* Si(100)-(2×1):H with one H per dimer atom, etch step (*Si)2SiI2 + HI(g) → (*Si)SiI3 + *SiH (HI breaking the Si-Si back bond; once the site has reacted with 1 HI), 1.18 nm² cell: r²SCAN+rVV10 (remark: this method missed its lab check on barriers) E<sub>a</sub> (from the adsorbed state) 1.27 eV, energy of the transition state with respect to the infinitely separated reactants 1.08 eV, reverse barrier 1.66 eV, overall energy barrier (largest rise from any state to a later one) 1.27 eV
* F-terminated m-ZrO<sub>2</sub>(-111) (18.0 F nm⁻²), ligand transfer F* + BCl3 → Cl* + BFCl2, which hands Cl to a top Zr atom (originally bonded to 5 F and 3 O; already with 1 Cl in place of as many F), 1.33 nm² cell: ωB97M-V//r²SCAN+rVV10 (remark: r2SCAN+rVV10 missed its lab check on barriers; a lower path may exist; a surface atom is also pulled from its site; the starting surface has a lower form; the surface is metastable, as it has a lower form) E<sub>a</sub> from the adsorbed state 1.00 eV, E<sub>TS</sub> − E<sub>separated</sub> reactants 0.53 eV, reverse barrier height referenced to the adsorbed products 0.61 eV, overall energy barrier, desorption included (largest energy rise from any state to any later state) 1.00 eV
* amorphous Si<sub>3</sub>N<sub>4</sub> functionalized with NH<sub>2</sub> (4.3/nm²) and NH (4.3/nm²), etch step (*N)SiF3 + HF(g) + H2O(g) → *NH + H2O(g) + SiF4(g) (HF breaking the last Si-N back bond, with H2O as the proton's relay; once the site has reacted with 2 HF; the site also has a dative bond to *NH2), at the Si that starts bonded to F at 1.61, F at 1.61, F at 1.63, N at 1.72 and N at 2.15 Å, whose 1.72 Å bond breaks, 1.16 nm² cell: rev-vdW-DF2//r²SCAN+rVV10 (remark: r2SCAN+rVV10 missed its lab check on barriers; a higher saddle may lie on the way; its edge-sharing tetrahedra may be unusually reactive; one patch of a glass that a learned potential made; one site of one small amorphous model; the surface is metastable, as it has a lower form) E<sub>a</sub> (from the adsorbed state) 1.54 eV
* amorphous As2Se3, reaction Se-Se + HF → Se-F + H-Se of one molecule with one Se-Se bond, at the bond with the lowest transition state found: r²SCAN+rVV10 (remark: barely checked against measurements; a learned potential made the glass; probably about 0.2 eV too low, to judge by coupled cluster on molecules; the attacked bond doesn't fully break; a higher saddle may lie on the way) activation energy relative to the molecule's lowest-energy state next to the bond 1.91 eV
* α-cristobalite SiO<sub>2</sub>(101) surface with 4.9 single silanol groups/nm², reaction O-GeH3* + NH3 → O-GeH2(NH2)* + H2 (co-reactant's ligand exchange; following O-H* + Ge2H6 → O-GeH3* + GeH4; the grafted Ge is bonded to one O of the surface; GeH3 = germyl), 1.63 nm² cell: HSE06-D3(BJ)//r²SCAN+rVV10 with a CCSD(T) cluster correction (remark: r2SCAN+rVV10 missed its lab check on barriers) activation energy E<sub>a</sub> measured from the adsorbed state 1.98 eV, barrier height measured from the separated reactants 1.35 eV, reverse activation barrier E<sub>a</sub>,r with respect to the adsorbed products 1.73 eV
* bare (111) surface of cubic bixbyite Y<sub>2</sub>O<sub>3</sub>, etch step *Y + *OH + HBr(g) → *Y-Br + H2O(g) (HBr turning OH into H2O; once the site has reacted with 1 HBr), 1.94 nm² cell: r²SCAN+rVV10 (remark: not checked against measurements) E<sub>a</sub> (from the adsorbed state) 0.47 eV, energy of the transition state with respect to the infinitely separated reactants 0.13 eV, reverse activation barrier with respect to the adsorbed final state 1.16 eV, overall activation energy (maximum energy rise from any state to any later state, desorption included) 0.65 eV
* clean (10-10) face of GaN, reaction PH3(g) → PH2* + H* (dissociative adsorption; PH2 goes to the Ga atom and H to the N atom) at two bonded surface atoms (bare Ga and bare N), 1.32 nm² cell: ωB97M-V//r²SCAN+rVV10 (remark: r2SCAN+rVV10 missed its lab check on barriers) E<sub>a</sub> from the adsorbed state 1.03 eV, E<sub>TS</sub> − E(separated reactants) 0.05 eV, reverse barrier 2.47 eV
* (010) facet of YF<sub>3</sub>, ligand transfer F* + TiCl4 → Cl* + TiFCl3, which hands Cl to a top Y atom (originally bonded to 8 F), 1.66 nm² cell: RPBE//r²SCAN+rVV10 (remark: r2SCAN+rVV10 missed its lab check on barriers; a higher saddle may lie on the way; a lower path may exist; the saddle may be that of another motion) forward activation energy, relative to the initial state (IS) 0.25 eV, E<sub>TS</sub> − E<sub>separated</sub> reactants 0.76 eV, reverse barrier height referenced to the adsorbed products 0.34 eV
* Ge(100)-(2×1):H with one H per dimer atom, etch step (*Ge)2(*GeH)Ge(OH) + H2O(g) + H2O(g) → (*Ge)(*GeH)Ge(OH)2 + *GeH + H2O(g) (H2O breaking the Ge-Ge back bond, with a second H2O as the proton's relay), 1.28 nm² cell: r²SCAN+rVV10 (remark: this method missed its lab check on barriers) E<sub>a</sub> (from the adsorbed state) 1.91 eV, energy of the transition state with respect to the infinitely separated reactants 0.87 eV, reverse activation barrier with respect to the adsorbed final state 0.98 eV
* ScF<sub>3</sub>(100) at its fivefold site, ligand transfer F* + TiCl4 → Cl* + TiFCl3, which hands Cl to a top Sc atom (originally bonded to 5 F), 1.62 nm² cell: rev-vdW-DF2//r²SCAN+rVV10 (remark: r2SCAN+rVV10 missed its lab check on barriers; a higher saddle may lie on the way; a lower path may exist) E<sub>a</sub> from the adsorbed state 0.63 eV, E<sub>TS</sub> − E<sub>separated</sub> reactants -0.60 eV, reverse barrier height referenced to the adsorbed products 0.03 eV
* β-ZrF<sub>4</sub> (-111) facet, ligand transfer F* + GaCl3 → Cl* + GaFCl2, which hands Cl to a top Zr atom (originally bonded to 6 F), 1.80 nm² cell: r²SCAN+rVV10 (remark: this method missed its lab check on barriers; a higher saddle may lie on the way; a lower path may exist; the barrier may be largely the molecule's release from another site) E<sub>a</sub> from the adsorbed state 0.62 eV, E<sub>TS</sub> − E<sub>separated</sub> reactants -0.56 eV, reverse barrier height referenced to the adsorbed products 0.10 eV, overall energy barrier, desorption included (largest energy rise from any state to any later state) 1.80 eV
* (111) facet of CaF<sub>2</sub>, ligand transfer F* + AlCl(CH3)2 → CH3* + AlFCl(CH3), which hands CH3 to a top Ca atom (originally bonded to 7 F), 1.52 nm² cell: ωB97M-V//r²SCAN+rVV10 (remark: r2SCAN+rVV10 missed its lab check on barriers; a lower path may exist; no saddle was found; the barrier may be largely the molecule's release from another site) E<sub>a</sub> from the adsorbed state 2.93 eV